Computed values

crystal  method  remark  adiabatic ionization energy (the cation is rearranged) [eV]
gaseous CH3C(O)CH2  ωB97M-V//ωB97X-D3(BJ)  not checked against measurements  6.73